formula; space group; theory; remark; formation energy [eV per atom]
trigonal Mo2TiSe2Te4; P3m1; SCAN; doubtful: it includes the strain energy of another functional's geometry; -0.55